{"compound": "Al₂ZnNi₃", "space_group": "P4/mmm", "method": "r²SCAN", "density of states within about 0.2 eV of the Fermi level [states/eV per atom]": 0.464, "Drude plasma energy (mean over directions) [eV]": 6.513, "Drude plasma energy (in the basal plane) [eV]": 6.515, "Drude plasma energy (along c) [eV]": 6.509, "resistivity times mean free path, ρλ (mean over directions) [10⁻¹⁶ Ω m²]": 7.639, "resistivity times mean free path, ρλ (in the basal plane) [10⁻¹⁶ Ω m²]": 7.432}
{"compound": "AgIrSr₂C", "space_group": "P4/mmm", "method": "HSE", "density of states within about 0.2 eV of the Fermi level [states/eV per atom]": 0.280}